Simulation summary

- Ag₂Al (C2/c, no. 15), (1 0 0)-oriented surface, d_slab = 14.2 Å: r2SCAN+D3(BJ) N(E) within ~0.2 eV of E_F 0.283 states/eV per atom